compound, method, remark, result
CH3CHNCH3 adsorbed on Sc/Si-terminated ScSi(010) (axes c < a < b), rev-vdW-DF2, this method missed its lab check on binding energies; the program warned about an electronic state, "ΔG of adsorption at 200 °C and a pressure of 10 Pa, harmonic adsorbate model -0.30 eV; ΔG of adsorption at 300 °C and a pressure of 10 Pa, harmonic adsorbate model -0.03 eV; ΔG of adsorption at 400 °C and a pressure of 10 Pa, harmonic adsorbate model 0.23 eV"
gas-phase dissociative ionization e⁻ + ZrMeF3 → ZrMeF2⁺ + F + 2 e⁻, PBE0-D3(BJ)//ωB97X-D3(BJ), not checked against measurements, reaction threshold energy from thermochemistry at 0 K 13.96 eV